RbNaCO3 [P3m1, trigonal] (-1% [0001] uniaxial strain) was studied in DFT (PBEsol), where its ⟨ε⊥⟩ equals 0.169 %.

α-copper indium diselenide (+1.5% [110] uniaxial strain) was studied in DFT (PBE), where its ⟨ε⊥⟩ equals -0.472 %.

W4SSe7 [P3m1] (+3.6% uniaxial strain along [1-100]) was studied in PBE+D3(BJ), where its ⟨ε⊥⟩ equals -0.575 %.

Within DFT (r2SCAN), In2AlAs3 [I-4m2] (-1% uniaxial strain along [110]) is found to have a ⟨ε⊥⟩ of 0.349 %.

Within DFT (PBE), CrMn3Ge4 [R3, rhombohedral] (-2.4% [0001] uniaxial strain) is found to have a ⟨ε⊥⟩ of 0.807 %.

In2Ga4As5Sb [P3m1, trigonal] (+1% [11-20] uniaxial strain) was studied in DFT (r2SCAN), where its ⟨ε⊥⟩ equals -0.235 %.

NbNO [I41md, tetragonal] (+1% [110] uniaxial strain) was studied in DFT (PBE), where its ⟨ε⊥⟩ equals -0.423 %.

Within DFT (r2SCAN), Ta2Nb2VMoN6 [P-6, hexagonal] (+3% [0001] uniaxial strain) is found to have a ⟨ε⊥⟩ of -0.610 %.

Within DFT (PBE), InGaCuO4 [R3m, rhombohedral] (+1.5% [11-20] uniaxial strain) is found to have a ⟨ε⊥⟩ of -0.626 %.

Within DFT (PBE), Cu2InAlSe4 [P-3m1] (+1.5% uniaxial strain along [11-20]) is found to have a ⟨ε⊥⟩ of -0.373 %.

Within DFT (PBEsol), InAlN2 [P3m1] (-1.5% uniaxial strain along [0001]) is found to have a ⟨ε⊥⟩ of 0.408 %.

ZrSSe [P3m1] (-1.2% uniaxial strain along [11-20]) was studied in PBE+D3(BJ), where its ⟨ε⊥⟩ equals 0.211 %.